DFT results

Bi-I(0001) surface, t_film = 11.6 Å by PBEsol → specific surface energy 0.28 J m-2; vs lab value: Bi (phase not stated): mean surface energy = 0.501 J/m² (509 to 518 K)
HfTiS₂Se₂, two-dimensional (2D) nanosheet, at an in-plane biaxial strain of -1.6% by revTPSS → workfunction 5.43 eV
RuNiSi4 in P4/mmm by SevenNet-l3i5 (machine-learned potential) (remark: doubtful: it relaxed to a cell whose proportions differ from the given one's by over 8%) → c44 49.71 GPa, Poisson's ratio from the Hill-averaged bulk and shear moduli 0.423, vL (polycrystal) 6.101 km/s, transverse elastic wave velocity in the polycrystal 2.227 km/s, elastic Debye temperature θD 310.9 K
Bi₄S₃Te₃ in C2/m, two-dimensional (2D) nanosheet, 2L by PET-OMAD-S+D3(BJ) (machine-learned potential) → cleavage energy Ecl 0.59 J m-2